DFT results

Compound & Case & Theory & Remark & Adsorption energy, negative when adsorption is favourable [eV] \\
\hline
SiMe3(OMe) adsorbed on Si(100)-(2×1), with one H on each dimer atom & coverage 0.85 per nm², intact & ωB97M-V//r²SCAN+rVV10 & not checked against measurements & -0.43 \\
ZrCp(NMe2)3 adsorbed on amorphous SiO2 with 4.1 Si-CH3 per nm² & coverage 0.69 per nm², intact & r²SCAN+rVV10 & not checked against measurements; one small patch, and a learned potential made the glass & -0.78 \\